Simulation summary

cubic O$_{6}$Sr$_{2}$TaTl in Fm-3m, No. 225 by GGA-PBEsol (remark: doubtful) => electron band mass 0.36 m_e
Tl2Ga2S3Se in Cm by r²SCAN+rVV10 => electron band mass 0.67 m_e
rhombohedral AlC$_{2}$O$_{6}$Rb in R-3, No. 148 by mBEEF => electron band mass 1.35 m_e
SnSiS4 in I-4 by r²SCAN (remark: doubtful) => electron band mass 0.51 m_e
tetragonal Bi$_{3}$CsMg$_{4}$ in P4/mmm, No. 123 by r²SCAN => electron band mass 0.36 m_e
trigonal Ba$_{3}$O$_{9}$PbZr$_{2}$ in P-3m1, No. 164 by WC => electron band mass 0.65 m_e
rhombohedral Ba$_{2}$IO$_{6}$Tl in R-3, No. 148 by r²SCAN => electron band mass 0.62 m_e
orthorhombic B$_{4}$Cl$_{3}$FSe$_{4}$ in Amm2, No. 38 by r²SCAN+D3(BJ) => electron band mass 0.66 m_e
MgPb2S3 in Immm by SCAN+rVV10 => electron band mass 0.26 m_e
rhombohedral Al$_{3}$GaInP$_{5}$ in R3m, No. 160 by GGA-PBEsol => electron band mass 0.35 m_e
monoclinic GaInS$_{3}$ in P2$_{1}$/m, No. 11 by optB88-vdW (remark: doubtful) => electron band mass 0.44 m_e
Cs4H3Br in Pmmm by DFT-LDA (remark: doubtful) => electron band mass 0.58 m_e
rhombohedral Ba$_{4}$MgTe$_{5}$ in R-3m, No. 166 by r²SCAN => electron band mass 0.40 m_e
rhombohedral AlAs$_{5}$Ga$_{2}$Y$_{2}$ in R3m, No. 160 by GGA-PBEsol => electron band mass 0.07 m_e
Ge2SeS in Cm by mBEEF (remark: doubtful) => electron band mass 0.32 m_e
Sr3CaSe8 in P2 by GGA-PBEsol => electron band mass 0.12 m_e